Compound & Symmetry & System & Functional & Theoretical electronic band gap [eV] & lab value \\
\hline
wurtzite beryllium telluride & - & +2.4% biaxial strain in the (0001) plane, other dimensions held & SCAN+rVV10 & 2.5 & unstrained BeTe (F-43m): band gap 2.8 eV \\
rhombohedral CdSiN2 & R-3m, #166 & on the lattice of CdCN2 & HSE & 0.0 & - \\